Calculated properties

With DFT (PBE), we obtain for HfSnGe2O8 [I-4m2] a CBM effective mass of 0.28 m_0.
With BLYP, we obtain for In3GaBN5 [R3m] (remark: doubtful: the gap is so narrow that the bands may be inverted) a CBM effective mass of 0.05 m_0.
With rev-vdW-DF2, we obtain for Sn2BiTaO6 [Pmm2] a CBM effective mass of 0.60 m_0.
With DFT (PBEsol), we obtain for Pb4HfZrSn2O12 [Amm2] ((100)-plane biaxial strain: +0.5%) a CBM effective mass of 0.34 m_0.
With DFT-LDA, we obtain for Ga2Al3As5 [R3m] (with the lattice vectors of In2Al3As5) a CBM effective mass of 0.04 m_0.
Calculations on Rb2CaH4 [I4/mmm] with mBJ (remark: doubtful) yield a CBM effective mass of 1.03 m_0.
Calculations on KNa7B4O10 [P1] with DFT (PBE) yield a CBM effective mass of 0.52 m_0.
Calculations on SnSi6C7 [R3m] (at a pressure of 2 GPa) with DFT (PBE) yield a CBM effective mass of 0.43 m_0.
Calculations on LiAsSe2 [C2/m] with PBE+D2 (remark: doubtful: the gap is so narrow that the bands may be inverted) yield a CBM effective mass of 0.09 m_0.
With DFT (PBEsol), we obtain for anatase (titanium dioxide) a CBM effective mass of 0.56 m_0. In experiments on it, the electron mass is 1 m_e (anatase, single crystal).
Calculations on CsNaH2O2 [Pm] with DFT (PBEsol) yield a CBM effective mass of 0.49 m_0.
Calculations on Mo2SSe3 [Pmn2_1] ((001)-plane biaxial strain: -1.6%) with r2SCAN+D3(BJ) (remark: doubtful) yield a CBM effective mass of 0.53 m_0.